Calculated properties

Within RPBE//rev-vdW-DF2, an adlayer of atomic C on Rh(100) (1.16 nm² cell) (remark: the surface itself rearranges; the thin slab's top layer has slid) is found to have an adlayer formation energy per adsorbate at 13.8/nm², with gaseous CH₄ and H₂ as reference states of 1.74 eV and an adlayer formation energy per adsorbate at 17.2/nm², with gaseous CH₄ and H₂ as reference states of 1.90 eV.

Within rev-vdW-DF2, an adlayer of atomic Cl on Al-terminated Ni2Al3(10-11) (1.21 nm² cell) (remark: not checked against measurements; the surface itself rearranges; at best metastable in rev-vdW-DF2; may be far too high, as forms that rebuild the surface were set aside) is found to have a mean energy of formation per adsorbate from Cl₂(g) at 12.4 per nm² of -1.95 eV.